Task: estimate the r²SCAN result for NaV2O5 (#2).
Answer: K_0 52 GPa

Q: What does r2SCAN+rVV10 give for Tl2ThTe3 (#193)?
A: The crystal density is 7.63 g/cm³, the energy above the lowest-energy combination of other phases is 7 meV per atom and the cohesive energy (E_coh) is 4.01 eV/atom.

Task: estimate the revTPSS result for Ac3InO (#221).
Answer: net magnetic moment μ 0.00 μ_B/atom

Q: What does r2SCAN+rVV10 give for the point defect Vac_Br⁰ in Ba4AsTe2Br (#166) (Br-rich growth conditions)?
A: The defect formation enthalpy ΔH_f is 4.30 eV.

Task: estimate the HSE result for La2WO6 (#19).
Answer: net magnetic moment μ 0.00 μ_B/atom

Task: estimate the the study of adsorption in HSE06+D4 (starting from r2SCAN's structures) result for the NiCuGa3(11-20) surface (#156).
Answer: adsorption energy ΔE_H calculated with HSE06+D4 -0.24 eV

Task: estimate the GGA-PBEsol result for CsLa2Ir2Si7 (#63).
Answer: formation energy per atom -0.72 eV/atom

Q: What does r²SCAN give for W3Sb (#129)?
A: The crystal density is 14.93 g/cm³, the energy above the lowest-energy combination of other phases is 153 meV per atom, the cohesive energy (E_coh) is 6.46 eV/atom and the total density of states (TDOS) at E_F is 0.28 per eV per atom.

Q: What does r²SCAN give for lithium rhenate(VII) (LiReO4) (#110)?
A: The crystal density is 5.19 g/cm³, the energy above the lowest-energy combination of other phases is 10 meV per atom and the cohesive energy (E_coh) is 5.40 eV/atom.
Experiment gives LiReO4 (P-1) a density of 4.81 g/cm³.

Q: What does r²SCAN give for the LuHf2Os6(11-23) surface (#166)?
A: The E_surf is 2.78 J/m^2.

Task: estimate the HSE result for dimorphite (tetraarsenic trisulfide) (#62).
Answer: theoretical band gap 2.71 eV

Task: estimate the r²SCAN result for the point defect Vac_Bi⁰ in Ba2BiGaO6 (#225).
Answer: ΔM_tot per vacancy 0.00 μB

Q: What does r2SCAN+rVV10 give for CaMgSeS (#160)?
A: The crystal density is 3.39 g/cm³, the energy above the lowest-energy combination of other phases is 53 meV per atom and the cohesive energy (E_coh) is 4.42 eV/atom.

Task: estimate the r2SCAN+rVV10 result for CuAl3PN5 (P-421m).
Answer: mean atomic volume 10.0 A^3/atom

Q: What does r2SCAN+rVV10 give for Li3Tc2O8F (Pnma)?
A: The hole self-trapping energy is 0.63 eV and the STH level depth is 1.89 eV.

Q: What does r²SCAN give for CaNbF6 (#166) (remark: the magnetic order is undecided)?
A: The net magnetic moment μ is 0.12 μ_B/atom.